zinc sulfide [No. 216], 90-degree Shockley partial, Burgers vector 1/6⟨112⟩, line along ⟨110⟩, glide plane (111), core structure: glide set, unreconstructed, dipole array with cores 18 Å apart by HSE06 on r2SCAN geometries (remark: this method missed its lab check) => highest filled level above the bulk valence band (over both cores, with a bulk gap of 3.38 eV) 1.72 eV, lowest empty level above the bulk valence band (over both cores, with a bulk gap of 3.38 eV) 2.74 eV
zinc selenide [No. 216], vacancy Frank partial, partial with b = 1/3⟨111⟩ bounding a (111) stacking fault, ξ ∥ ⟨110⟩, lowest-energy core of those found, dipole supercell with cores 17 Å apart by r2SCAN meta-GGA (remark: the same calculation in HSE06 missed its lab check) => highest filled level above the bulk valence band (over both cores, with a bulk gap of 1.88 eV) 0.82 eV, lowest empty level above the bulk valence band (over both cores, with a bulk gap of 1.88 eV) 1.68 eV
boron nitride [No. 216], 90° Lomer dislocation, b = 1/2⟨110⟩, ξ ∥ ⟨110⟩, (001) glide plane, most favourable core geometry identified, periodic array of dipoles with cores spaced 11 Å by HSE06 on r2SCAN geometries (remark: this method missed its lab check; the crystal between the cell's cores is strongly sheared) => highest filled level above the bulk valence band (over both cores, with a bulk gap of 5.79 eV) 1.74 eV, lowest empty level above the bulk valence band (over both cores, with a bulk gap of 5.79 eV) 4.77 eV
aluminum nitride [No. 186], 30° 1/3⟨1-100⟩ partial dislocation on the basal plane, Burgers vector 1/3⟨1-100⟩, line along ⟨11-20⟩, glide plane (0001), core structure: Al core: glide set, with its core atoms paired along the line; N core: glide set, unreconstructed, dipole array with cores 14 Å apart by r2SCAN meta-GGA (remark: the same calculation in HSE06 missed its lab check; the cell has little or no gap, so it may not be converged; bands overlap or are partly filled) => highest filled level above the bulk valence band (over both cores, with a bulk gap of 4.91 eV) 1.65 eV, lowest empty level above the bulk valence band (over both cores, with a bulk gap of 4.91 eV) 1.64 eV
boron phosphide [No. 216], perfect 0° (screw) dislocation, Burgers vector 1/2⟨110⟩, line along ⟨110⟩, core structure: glide set, reconstructed with a double period, dipole array with cores 16 Å apart by dielectric-dependent r2SCAN hybrid on r2SCAN geometries (remark: the same calculation in HSE06 missed its lab check) => highest filled level above the bulk valence band (with a bulk gap of 2.0 eV) 0.17 eV, lowest empty level above the bulk valence band (with a bulk gap of 2.0 eV) 1.70 eV
Ge [Fd-3m], perfect 60° dislocation, Burgers vector 1/2⟨110⟩, line along ⟨110⟩, glide plane (111), core structure: glide set, with a 5/7 ring and a single period, dipole array with cores 20 Å apart by dielectric-dependent r2SCAN hybrid on r2SCAN geometries (remark: the same calculation in HSE06 missed its lab check; the cell has little or no gap, so it may not be converged; bands overlap or are partly filled) => highest filled level above the bulk valence band (with a bulk gap of 0.59 eV) 0.00 eV, lowest empty level above the bulk valence band (with a bulk gap of 0.59 eV) 0.15 eV
gallium phosphide [No. 216], perfect 0° (screw) dislocation, Burgers vector 1/2⟨110⟩, line along ⟨110⟩, core structure: shuffle set, in the middle of a six-membered ring, dipole array with cores 19 Å apart by dielectric-dependent r2SCAN hybrid on r2SCAN geometries (remark: the same calculation in HSE06 missed its lab check) => highest filled level above the bulk valence band (with a bulk gap of 2.35 eV) 0.20 eV, lowest empty level above the bulk valence band (with a bulk gap of 2.35 eV) 1.79 eV
gallium arsenide [No. 216], 90-degree Shockley partial, Burgers vector 1/6⟨112⟩, line along ⟨110⟩, glide plane (111), core structure: glide set, with the single-period reconstruction, dipole array with cores 20 Å apart by HSE06 on r2SCAN geometries (remark: this method missed its lab check; the cell has little or no gap, so it may not be converged; bands overlap or are partly filled) => highest filled level above the bulk valence band (over both cores, with a bulk gap of 1.36 eV) 0.39 eV, lowest empty level above the bulk valence band (over both cores, with a bulk gap of 1.36 eV) 0.39 eV
gallium nitride [No. 186], threading dislocation of pure edge character (Burgers vector a), Burgers vector 1/3⟨11-20⟩, line along [0001], glide plane (1-100), core structure: 5/7 ring, dipole array with cores 17 Å apart by r2SCAN meta-GGA (remark: the same calculation in HSE06 missed its lab check) => highest filled level above the bulk valence band (with a bulk gap of 2.37 eV) 1.14 eV, lowest empty level above the bulk valence band (with a bulk gap of 2.37 eV) 2.21 eV
aluminum arsenide [No. 216], 90-degree Shockley partial, Burgers vector 1/6⟨112⟩, line along ⟨110⟩, glide plane (111), core structure: glide set, with the single-period reconstruction, dipole array with cores 20 Å apart by dielectric-dependent r2SCAN hybrid on r2SCAN geometries (remark: the same calculation in HSE06 missed its lab check; the cell has little or no gap, so it may not be converged; an electronic state is unsure; bands overlap or are partly filled) => highest filled level above the bulk valence band (over both cores, with a bulk gap of 2.35 eV) 1.04 eV, lowest empty level above the bulk valence band (over both cores, with a bulk gap of 2.35 eV) 1.15 eV
cadmium telluride [No. 216], 30-degree Shockley partial, Burgers vector 1/6⟨112⟩, line along ⟨110⟩, glide plane (111), core structure: glide set, unreconstructed, dipole array with cores 22 Å apart by r2SCAN meta-GGA (remark: the same calculation in HSE06 missed its lab check) => highest filled level above the bulk valence band (over both cores, with a bulk gap of 1.17 eV) 0.36 eV, lowest empty level above the bulk valence band (over both cores, with a bulk gap of 1.17 eV) 1.12 eV
zinc telluride [No. 216], 30-degree Shockley partial, Burgers vector 1/6⟨112⟩, line along ⟨110⟩, glide plane (111), core structure: glide set, unreconstructed, dipole array with cores 20 Å apart by HSE06 on r2SCAN geometries (remark: this method missed its lab check) => highest filled level above the bulk valence band (over both cores, with a bulk gap of 2.24 eV) 0.64 eV, lowest empty level above the bulk valence band (over both cores, with a bulk gap of 2.24 eV) 2.08 eV
zinc oxide [No. 186], basal-plane full screw dislocation, Burgers vector 1/3⟨11-20⟩, line along ⟨11-20⟩, core structure: shuffle set, in the middle of a six-membered ring, dipole array with cores 16 Å apart by dielectric-dependent r2SCAN hybrid on r2SCAN geometries (remark: the same calculation in HSE06 missed its lab check) => highest filled level above the bulk valence band (with a bulk gap of 3.36 eV) 0.02 eV, lowest empty level above the bulk valence band (with a bulk gap of 3.36 eV) 3.28 eV
boron arsenide [No. 216], non-dissociated 60° dislocation, Burgers vector 1/2⟨110⟩, line along ⟨110⟩, glide plane (111), core structure: glide set, with a 5/7 ring and a single period, dipole array with cores 17 Å apart by r2SCAN meta-GGA (remark: the same calculation in HSE06 missed its lab check; the cell has little or no gap, so it may not be converged; bands overlap or are partly filled) => highest filled level above the bulk valence band (over both cores, with a bulk gap of 1.4 eV) 0.47 eV, lowest empty level above the bulk valence band (over both cores, with a bulk gap of 1.4 eV) 0.56 eV
Si [Fd-3m], Lomer edge dislocation, Burgers vector 1/2⟨110⟩, line along ⟨110⟩, glide plane (001), core structure: 5/7 ring, dipole array with cores 19 Å apart by r2SCAN meta-GGA (remark: the same calculation in HSE06 missed its lab check; the crystal between the cell's cores is strongly sheared) => highest filled level above the bulk valence band (with a bulk gap of 0.77 eV) 0.21 eV, lowest empty level above the bulk valence band (with a bulk gap of 0.77 eV) 0.54 eV
aluminum antimonide [No. 216], perfect 0° (screw) dislocation, slip vector 1/2⟨110⟩, dislocation line ∥ ⟨110⟩, minimum-energy core of those found, 21 Å between the two cores of the dipole by dielectric-dependent r2SCAN hybrid on r2SCAN geometries (remark: the same calculation in HSE06 missed its lab check) => highest filled level above the bulk valence band (with a bulk gap of 1.92 eV) 0.18 eV, lowest empty level above the bulk valence band (with a bulk gap of 1.92 eV) 1.59 eV